crystal  system  functional  remark  log10 of the uptake rate ratio of Mo(110) to Si<sub>3</sub>N<sub>4</sub> at 150 °C
clean Mo(110) vs. a-Si<sub>3</sub>N<sub>4</sub>, σ(NH<sub>2</sub>) = 4.3 nm⁻², σ(NH) = 4.3 nm⁻²  initial uptake of bis(acetylacetonato)dioxomolybdenum after the inhibitor acetic acid (100 Pa; a layer with a one-molecule gap in each cell wherever it stays), precursor at 10 Pa  transition-state theory on rev-vdW-DF2//r²SCAN+rVV10 (no better than guessing on published processes)  this method missed its lab check on sticking probabilities; first steps on ideal surfaces, not a film's selectivity; one patch of a glass that a learned potential made; the slab has a lower form; this approach missed its lab check on selectivity; uptake on Si3N4 may be too low  15.6